DFT results

slab model of the orthorhombic Pca21 ZrO2 (011) surface (free-standing, 8 cation layers), polar axis c, with 1 × (O replaced by N on the positive face and O replaced by F on the negative face) per 38 Å² cell by HSE06 on r2SCAN+rVV10 geometries (remark: not checked against measurements) => vacuum level offset ΔE_vac (positive polar face minus negative polar face) -0.17 eV